Task: estimate the rev-vdW-DF2 result for the reaction CO* → C* + O* on Rh(111) precovered with 4.0 CHC per nm² (slab cell with a surface area of 1.01 nm²) (remark: this method missed its lab check on clean surfaces' barriers; the barrier may be too high, as the path starts above the reactants' lowest state; the surface itself rearranges; the layer rearranges into a higher form than its reference, and a lower one may exist).
Answer: apparent activation energy relative to the gas-phase reactant 1.33 eV and change in transition-state energy from the clean surface, with both energies relative to the gas 0.64 eV

Task: estimate the ωB97X-D3(BJ) result for gaseous MoO(OEt)⁺ (triplet, cation of: ethoxooxomolybdenum).
Answer: ZPE correction 2.004 eV

Task: estimate the LAK on r2SCAN geometries result for an O atom (bonded to 4 In at 2.14 to 2.28 Å) in amorphous In-Ga-Zn oxide (In:Ga:Zn = 10:1:1) (defect-free, quenched sample 3) (remark: such values missed their lab check; a learned potential made the glass).
Answer: oxygen-17 quadrupolar coupling C_Q 1.38 MHz

Task: estimate the ωB97M-V/C-PCM//B3LYP-D4 result for hydrolytic Si–N scission mediated by aqueous H2SO4 in a Si(NH2)3-NH2 cluster representing silicon nitride (1 M pre-complexed etchant, +3 explicit H2O, associative route) (remark: this method missed its lab check; ωB97M-V's Si-N barriers are far below those from measured etch rates).
Answer: Gibbs energy of activation at 25 °C taken as the largest increase from the reactants or any preceding minimum on or off the reaction path 42.0 kJ/mol and log10 of the per-bond transition state theory rate in s⁻¹ at 25 °C with 1 M preformed etchant complex 5.4